DFT results

With rev-vdW-DF2, we obtain for Br_Al in Al3Ti(110) (Al termination, depth 1.1 Å) (Br moves off-site on relaxation) (remark: this method missed its lab check on pure metals) a formation energy of substitutional Br on the Al site relative to HBr(g) − 1/2 H2(g) and Al(s) of 0.44 eV and an impurity segregation energy, E(this site) − E(same site type 4.0 Å deep) of -1.17 eV.
Calculations on O in place of one Si atom in the top plane of the Si/Ti-terminated C54-TiSi2(131) surface (axes a < b < c, O relaxes off the site) with rev-vdW-DF2 (remark: this method missed its lab check on pure metals) yield an E_sub (O from H2O(g) − H2(g), Si to Si(s)) of -1.34 eV and an impurity segregation energy, E(this site) − E(same site type 4.6 Å deep) of -3.04 eV.
With r2SCAN+rVV10 on rescaled rev-vdW-DF2 geometries, we obtain for Pt in place of one Al atom 4.2 Å below the Al/Ni-terminated NiAl(110) surface (remark: the same calculation in rev-vdW-DF2 missed its lab check on pure metals) a Pt_Al defect formation energy with chemical potentials from solid Pt and solid Al of 0.77 eV.
Calculations on Si/Ti-terminated Ti5Si3(0001) with one Ti atom 5.1 Å below the surface replaced by B (B moves off-site on relaxation) with RPBE on rescaled rev-vdW-DF2 geometries (remark: the same calculation in rev-vdW-DF2 missed its lab check on pure metals) yield an energy change on replacing one titanium atom with boron drawn from gaseous BH3 less 3/2 H2, the removed atom going to solid titanium of 2.27 eV.
With r2SCAN, we obtain for Zn on Ta's site in amorphous Ta4N5 (mean over sites) (remark: not checked against measurements; a learned potential made the glass) a substitution energy relative to bulk Zn and bulk Ta of 1.82 eV.
Calculations on Sn filling a single Rh vacancy 0.8 Å beneath the MnP-type RhSi(011) surface with Si termination (Sn relaxes to an off-site position, axes chosen so that b < a < c) with r2SCAN+rVV10 on rescaled rev-vdW-DF2 geometries (remark: the same calculation in rev-vdW-DF2 missed its lab check on pure metals) yield an energy to substitute tin for rhodium, with solid α-tin and solid rhodium as reservoirs of 1.52 eV.
Calculations on a substitutional arsenic impurity on a host site 4.0 Å below the stepped (321) face of molybdenum with r2SCAN+rVV10 on rescaled rev-vdW-DF2 geometries (remark: the same calculation in rev-vdW-DF2 missed its lab check on pure metals) yield an energy change on replacing one molybdenum atom with arsenic drawn from gaseous AsH3 less 3/2 H2, the removed atom going to solid molybdenum of -0.15 eV.
With BEEF-vdW on rescaled rev-vdW-DF2 geometries, we obtain for Ni-terminated δ-Ni2Si(100) with O substituted for one first-layer Ni atom (O relaxes to an off-site position, axes chosen so that b < a < c) (remark: the same calculation in rev-vdW-DF2 missed its lab check on pure metals; the clean slab may be magnetic) a ΔE_subst with H2O(g) → O + H2(g) as the O source and ferromagnetic Ni(s) as the Ni sink of 0.50 eV.
With BEEF-vdW on rescaled rev-vdW-DF2 geometries, we obtain for B_Al in RuAl(100) (Al termination, depth 2.8 Å) (remark: the same calculation in rev-vdW-DF2 missed its lab check on pure metals) an energy change on replacing one aluminum atom with boron drawn from gaseous BH3 less 3/2 H2, the removed atom going to solid aluminum of 1.52 eV and an impurity segregation energy, E(this site) − E(same site type 5.8 Å deep) of 0.24 eV.
Calculations on one Sb atom filling a monovacancy 4.6 Å beneath the Nb(110) surface with RPBE on rescaled rev-vdW-DF2 geometries (remark: the same calculation in rev-vdW-DF2 missed its lab check on pure metals) yield an energy change on replacing one niobium atom with antimony drawn from gaseous SbH3 less 3/2 H2, the removed atom going to solid niobium of -1.76 eV.
With r2SCAN+rVV10 on rescaled rev-vdW-DF2 geometries, we obtain for Cu substituting for one Mo atom at a depth of 1.7 Å in Si-terminated hexagonal MoSi2(10-11) (remark: the same calculation in rev-vdW-DF2 missed its lab check on pure metals) a Cu_Mo defect formation energy with chemical potentials from solid Cu and solid Mo of 2.13 eV and an impurity segregation energy, E(this site) − E(same site type 4.6 Å deep) of -0.86 eV.
With RPBE on rescaled rev-vdW-DF2 geometries, we obtain for a substitutional antimony impurity on a host site 2.2 Å below the stepped (211) face of iridium (remark: the same calculation in rev-vdW-DF2 missed its lab check on pure metals) an energy change on replacing one iridium atom with antimony drawn from gaseous SbH3 less 3/2 H2, the removed atom going to solid iridium of 0.02 eV and an impurity segregation energy, E(this site) − E(same site type 4.6 Å deep) of -0.40 eV.
With BEEF-vdW on rescaled rev-vdW-DF2 geometries, we obtain for one Si atom filling a monovacancy 1.2 Å beneath the Cu(110) surface (remark: the same calculation in rev-vdW-DF2 missed its lab check on pure metals) a Si_Cu defect formation energy with chemical potentials from solid Si and solid Cu of -0.21 eV and an impurity segregation energy, E(this site) − E(same site type 3.7 Å deep) of -0.07 eV.
With r2SCAN+rVV10 on rescaled rev-vdW-DF2 geometries, we obtain for a substitutional iodine impurity on a host site 0.7 Å below the stepped (211) face of rhodium (I moves off-site on relaxation) (remark: the same calculation in rev-vdW-DF2 missed its lab check on pure metals; the slab may have a lower magnetic state; metastable, as the impurity lies lower away from the site) a formation energy of substitutional I on the Rh site relative to HI(g) − 1/2 H2(g) and Rh(s) of -1.32 eV and an impurity segregation energy, E(this site) − E(same site type 4.5 Å deep) of -3.93 eV.
With r2SCAN+rVV10 on rescaled rev-vdW-DF2 geometries, we obtain for manganese replacing one host atom in the outermost plane of the ruthenium (0001) surface (remark: the same calculation in rev-vdW-DF2 missed its lab check on pure metals) an energy of substituting a free manganese atom for ruthenium, with the removed atom going to solid ruthenium of -4.00 eV and an impurity segregation energy, E(this site) − E(same site type 4.2 Å deep) of -0.61 eV.
With r2SCAN+rVV10 on rescaled rev-vdW-DF2 geometries, we obtain for the IrSi(011) slab with one N atom substituted at the Ir site 3.5 Å below its Si-terminated surface (N relaxes to an off-site position, axes chosen so that b < a < c) (remark: the same calculation in rev-vdW-DF2 missed its lab check on pure metals; a whole plane shifted sideways, so it may depend on the slab's size) an energy change on replacing one iridium atom with nitrogen drawn from gaseous NH3 less 3/2 H2, the removed atom going to solid iridium of 2.76 eV.
With RPBE on rescaled rev-vdW-DF2 geometries, we obtain for one Mo atom filling a monovacancy 2.4 Å beneath the Al(111) surface (remark: the same calculation in rev-vdW-DF2 missed its lab check on pure metals) a Mo_Al defect formation energy with chemical potentials from solid Mo and solid Al of -0.48 eV and an impurity segregation energy, E(this site) − E(same site type 4.7 Å deep) of 0.39 eV.
Calculations on Mg in place of one Si atom 0.5 Å below the Si-terminated tetragonal WSi2(112) surface with RPBE on rescaled rev-vdW-DF2 geometries (remark: the same calculation in rev-vdW-DF2 missed its lab check on pure metals) yield a Mg_Si defect formation energy with chemical potentials from solid Mg and solid Si of -0.01 eV and an impurity segregation energy, E(this site) − E(same site type 4.4 Å deep) of -1.52 eV.
With BEEF-vdW on rescaled rev-vdW-DF2 geometries, we obtain for As_Si in NiSi2(111) (Si termination, depth 4.6 Å) (remark: the same calculation in rev-vdW-DF2 missed its lab check on pure metals) an energy change on replacing one silicon atom with arsenic drawn from gaseous AsH3 less 3/2 H2, the removed atom going to solid silicon of 0.12 eV.
With rev-vdW-DF2, we obtain for one tin atom incorporated on the silicon sublattice in the outermost plane of the silicon-terminated (011) face of PtSi (lattice parameters b < a < c) (remark: this method missed its lab check on pure metals) an energy to substitute tin for silicon, with solid α-tin and solid silicon as reservoirs of -0.62 eV and an impurity segregation energy, E(this site) − E(same site type 5.1 Å deep) of -1.53 eV.
Calculations on the CoSi(100) slab with one W atom substituted at the Co site 0.1 Å below its Co/Si-terminated surface with rev-vdW-DF2 (remark: this method missed its lab check on pure metals; the clean slab may be magnetic) yield a W-for-Co substitutional energy E_subst (reference states: pure solid W, pure ferromagnetic solid Co) of 2.15 eV.
With PBEsol on r2SCAN geometries, we obtain for substitutional gold on an titanium site in a-TiSi (avg. over sites) (remark: not checked against measurements; a learned potential made the glass) a substitution energy relative to bulk Au and bulk Ti of 1.26 eV.
Calculations on N_Al in Al3Ta(110) (Al termination, depth 4.0 Å) (N moves off-site on relaxation) with BEEF-vdW on rescaled rev-vdW-DF2 geometries (remark: the same calculation in rev-vdW-DF2 missed its lab check on pure metals) yield an energy change on replacing one aluminum atom with nitrogen drawn from gaseous NH3 less 3/2 H2, the removed atom going to solid aluminum of 2.07 eV.
Calculations on substitutional molybdenum on an palladium site in a-Pd80Si20 (avg. over sites) with r2SCAN (remark: not checked against measurements; a learned potential made the glass) yield a substitution energy relative to bulk Mo and bulk Pd of 1.43 eV.
Calculations on O_Sc in ScSi(010) (Sc termination, depth 4.8 Å) (axes c < a < b, O relaxes off the site) with RPBE on rescaled rev-vdW-DF2 geometries (remark: the same calculation in rev-vdW-DF2 missed its lab check on pure metals) yield an E_sub (O from H2O(g) − H2(g), Sc to Sc(s)) of 2.53 eV.
Calculations on Hf in place of one Si atom in the top plane of the Ru/Si-terminated CsCl-type RuSi(110) surface with RPBE on rescaled rev-vdW-DF2 geometries (remark: the same calculation in rev-vdW-DF2 missed its lab check on pure metals) yield a Hf_Si defect formation energy with chemical potentials from solid Hf and solid Si of -0.58 eV and an impurity segregation energy, E(this site) − E(same site type 4.2 Å deep) of -0.30 eV.
With r2SCAN+rVV10 on rescaled rev-vdW-DF2 geometries, we obtain for Ga in place of one Al atom 4.3 Å below the Al/Rh-terminated RhAl(110) surface (remark: the same calculation in rev-vdW-DF2 missed its lab check on pure metals) an energy change on replacing one aluminum atom with gallium drawn from gaseous GaH3 less 3/2 H2, the removed atom going to solid aluminum of -0.71 eV.
Calculations on Li on Ru's site in amorphous Ru50Ta50 (mean over sites) with RPBE on r2SCAN geometries (remark: not checked against measurements; a learned potential made the glass; only 2 sites gave a value) yield a substitution energy relative to bulk Li and bulk Ru of 0.85 eV.
With RPBE on rescaled rev-vdW-DF2 geometries, we obtain for O substituted for one Ta atom 0.6 Å beneath the N-terminated (10-11) surface of ε-TaN (O moves off-site on relaxation) (remark: the same calculation in rev-vdW-DF2 missed its lab check on pure metals; metastable, as the impurity lies over 1 eV lower away from the site) an E_sub (O from H2O(g) − H2(g), Ta to Ta(s)) of 1.24 eV.
Calculations on the TaSi2(10-12) slab with one Ag atom substituted at the Ta site 0.8 Å below its Si-terminated surface with RPBE on rescaled rev-vdW-DF2 geometries (remark: the same calculation in rev-vdW-DF2 missed its lab check on pure metals) yield an Ag_Ta defect formation energy with chemical potentials from solid Ag and solid Ta of 1.83 eV and an impurity segregation energy, E(this site) − E(same site type 4.2 Å deep) of -1.87 eV.
Calculations on P in place of one Mo atom 1.5 Å below the Si-terminated Mo3Si(110) surface (P relaxes off the site) with RPBE on rescaled rev-vdW-DF2 geometries (remark: the same calculation in rev-vdW-DF2 missed its lab check on pure metals) yield an energy change on replacing one molybdenum atom with phosphorus drawn from gaseous PH3 less 3/2 H2, the removed atom going to solid molybdenum of 0.42 eV and an impurity segregation energy, E(this site) − E(same site type 4.1 Å deep) of -0.71 eV.
With BEEF-vdW on rescaled rev-vdW-DF2 geometries, we obtain for Ta in place of one Si atom 4.1 Å below the Si-terminated NbSi2(10-12) surface (remark: the same calculation in rev-vdW-DF2 missed its lab check on pure metals) a Ta_Si defect formation energy with chemical potentials from solid Ta and solid Si of 1.81 eV.